Simulation summary

Formula	Case	Theory	Remark	Result
Ru(0001) surface with a monolayer of hydrogen adsorbed at fcc hollow sites	Si atom (in a molecule with no bond to the surface; bonded to N and 3 C) of intact adsorbed trimethyl(pyrrolidino)silane, adsorbed at a surface density of 0.99 × 10¹⁴ per cm²	PBEsol ΔSCF on r2SCAN+rVV10 geometries	not checked against measurements; the hole is probably overscreened in this small cell	core-level Si 2p3/2 binding-energy shift (relative to Si bonded to N and 3 C in gaseous SiMe3(NC4H8), after adding the adsorbate-free surface's work function) -0.58 eV
pristine TiN(100)	Si atom (bonded to 3 H and Cl, and to N of the surface) of intact adsorbed SiH3Cl, adsorbed at a surface density of 0.86 × 10¹⁴ per cm²	r2SCAN ΔSCF on r2SCAN+rVV10 geometries	not checked against measurements; at best metastable, as a reacted form is lower	Si 2p3/2 CLS (reference: Si bonded to 3 H and Cl in SiH3Cl gas, WF of the adsorbate-free surface added) -3.28 eV; initial-state part of the Si 2p3/2 shift (relative to Si bonded to 3 H and Cl in gaseous SiH3Cl, after adding the adsorbate-free surface's work function) -0.39 eV; final-state (screening) part of the Si 2p3/2 shift (relative to Si bonded to 3 H and Cl in gaseous SiH3Cl, after adding the adsorbate-free surface's work function) -2.89 eV
hydroxyl-covered (0001) face of alpha-Al2O3 bearing 15.3 bridged OH groups per square nanometre	Si atom (in C4H10O2Si; bonded to 2 O, and to 2 O of the surface) of the adsorbed product of the step O-H* + O-Si(OEt)3* → (O)2Si(OEt)2* + EtOH (earlier: Si(OEt)4 binds at O-H and loses OEt as EtOH), adsorbed at a surface density of 0.73 × 10¹⁴ per cm²	r2SCAN ΔSCF on r2SCAN+rVV10 geometries	not checked against measurements; the product may have lower forms	core-level Si 2p3/2 binding-energy shift (relative to Si bonded to 4 O in gaseous Si(OEt)4) -1.08 eV; initial-state part of the Si 2p3/2 shift (relative to Si bonded to 4 O in gaseous Si(OEt)4) -0.21 eV; final-state (screening) part of the Si 2p3/2 shift (relative to Si bonded to 4 O in gaseous Si(OEt)4) -0.87 eV
Si(100)-(2×1) with every dimer capped by one NH2 and one H, the NH2 groups aligned on one side of the row	Si atom (bonded to 3 Cl and Si) of intact adsorbed Si2Cl6, adsorbed at a surface density of 0.85 × 10¹⁴ per cm²	PBEsol ΔSCF on r2SCAN+rVV10 geometries	not checked against measurements	ΔBE(Si 2p3/2) vs. Si bonded to 3 Cl and Si in Si2Cl6(g) -2.84 eV
β-Si3N4(0001) surface with 6.0 NH2 and 6.0 NH groups per nm²	Si atom (in Cl4Si2; bonded to Cl and Si, and to N of the surface) of the adsorbed product of the step N-Si(SiCl3)Cl2* + H → N-Si(SiCl3)Cl* + HCl (earlier: Si2Cl6 binds at N-H and loses Cl as HCl; SiCl3 = trichlorosilyl), adsorbed at a surface density of 0.67 × 10¹⁴ per cm²	PBEsol ΔSCF on r2SCAN+rVV10 geometries	not checked against measurements; the product may have lower forms; less sure, as electrons probably drifted into a level that the hole pulls down	ΔBE(Si 2p3/2) vs. Si bonded to 3 Cl and Si in Si2Cl6(g) -3.75 eV
bare Cu(111) slab	Si atom (in C3H9Si; bonded to 3 C, and to 3 Cu of the surface) of the adsorbed product of the step SiHMe3 → SiMe3* + H*, adsorbed at a surface density of 1.14 × 10¹⁴ per cm²	RPBE ΔSCF on r2SCAN+rVV10 geometries	not checked against measurements; the product may have lower forms	core-level Si 2p3/2 binding-energy shift (relative to Si bonded to H and 3 C in gaseous SiHMe3, after adding the adsorbate-free surface's work function) -1.74 eV
bare, distorted (100) surface of cubic TaN	Si atom (bonded to 3 H and N, and to N of the surface) of intact adsorbed trisilylamine, adsorbed at a surface density of 0.65 × 10¹⁴ per cm²	r2SCAN ΔSCF on r2SCAN+rVV10 geometries	not checked against measurements; the thin slab distorts; the surface is metastable, as it has a lower form; the slab is probably too thin, so it may be 0.4 eV off; at best metastable, as a reacted form is lower; a bond of the surface opens	Si 2p3/2 CLS (reference: Si bonded to 3 H and N in SiH3(NSi2H6) gas, WF of the adsorbate-free surface added) -1.92 eV; initial-state part of the Si 2p3/2 shift (relative to Si bonded to 3 H and N in gaseous SiH3(NSi2H6), after adding the adsorbate-free surface's work function) 0.82 eV; final-state (screening) part of the Si 2p3/2 shift (relative to Si bonded to 3 H and N in gaseous SiH3(NSi2H6), after adding the adsorbate-free surface's work function) -2.74 eV
amorphous HfO2 surface at a coverage of 6.7 OH per nm²	Si atom (bonded to C and 3 Cl, and to O of the surface) of intact adsorbed SiMeCl3, adsorbed at a surface density of 0.84 × 10¹⁴ per cm²	r2SCAN ΔSCF on r2SCAN+rVV10 geometries	not checked against measurements; one small patch, and a learned potential made the glass; at best metastable, as a reacted form is lower; a bond of the surface opens	core-level Si 2p3/2 binding-energy shift (relative to Si bonded to C and 3 Cl in gaseous SiMeCl3) -1.96 eV; initial-state part of the Si 2p3/2 shift (relative to Si bonded to C and 3 Cl in gaseous SiMeCl3) -0.75 eV; final-state (screening) part of the Si 2p3/2 shift (relative to Si bonded to C and 3 Cl in gaseous SiMeCl3) -1.21 eV
α-cristobalite SiO2(101) with 4.9 single silanols per nm²	Si atom (in C2H7O3Si; bonded to O and 2 C, and to O of the surface) of the adsorbed product of the step O-SiHMe2* + O3 → O-SiMe2(OOOH)* (earlier: SiH2Me2 binds at O-H and loses H as H2), coverage 0.61 per nm²	HSE06 ΔSCF on r2SCAN+rVV10 geometries	not checked against measurements; the product may have lower forms	core-level Si 2p3/2 binding-energy shift (relative to Si bonded to 2 H and 2 C in gaseous SiH2Me2) 0.92 eV
(10-10)-oriented AlN whose outermost Al atoms each carry one OH and whose outermost N atoms each carry one H	Si atom (in Cl5Si2; bonded to 3 Cl and Si) of the adsorbed product of the step O-H* + Si2Cl6 → O-Si(SiCl3)Cl2* + HCl (SiCl3 = trichlorosilyl), adsorbed at a surface density of 1.08 × 10¹⁴ per cm²	HSE06 ΔSCF on r2SCAN+rVV10 geometries	not checked against measurements; the surface is metastable, as it has a lower form; the product may have lower forms	ΔBE(Si 2p3/2) vs. Si bonded to 3 Cl and Si in Si2Cl6(g) -1.39 eV
fluorinated w-ZnO(10-10), 11.9 F nm⁻²	Si atom (in ClH2Si; bonded to 2 H and Cl, and to F of the surface) of reacted SiH2Cl2 (split into ClFH2Si (with F from the slab, with no bond to the surface) and Cl (on Zn)), adsorbed at a surface density of 0.75 × 10¹⁴ per cm²	HSE06 ΔSCF on r2SCAN+rVV10 geometries	not checked against measurements; the surface is metastable, as it has a lower form; other products may be lower	Si 2p3/2 core-electron binding energy shift (ΔCEBE) from Si attached to 2 H and 2 Cl in an isolated SiH2Cl2 molecule 0.16 eV